Computed values

According to r2SCAN+SOC, CuGe2Sb2As (space group Cm) (remark: doubtful: it includes the strain energy of another functional's geometry) has an energy of mixing from CuGe2As3 and CuGe2Sb3 in the Imm2 structure of -5.206 meV/atom.